- amorphous indium zinc oxide with an atomic In:Zn ratio of 1:1, Zn atom (neighbours O at 1.98, 2.00, 2.01, 2.08 and 2.47 Å; H at 1.70 Å; nearest metal Zn at 2.89 Å; 1.7 Å from the defect) at interstitial H (charge 0; as H on metal; nearest metals Zn at 1.7 Å, In at 2.1 Å, In at 2.4 Å, In at 3.0 Å and In at 3.3 Å): DFT (r2SCAN) (remark: a learned potential made the glass; the structure isn't a minimum in HSE06; the isotropic part lacks core polarization; this form is never the stable one in HSE06) ⁶⁷Zn isotropic hf coupling -65.1 MHz, smallest-magnitude principal value of the ⁶⁷Zn hyperfine tensor -50.5 MHz, principal value of A(⁶⁷Zn) with the second-largest magnitude -57.7 MHz, largest-magnitude principal value of the ⁶⁷Zn hyperfine tensor -87.0 MHz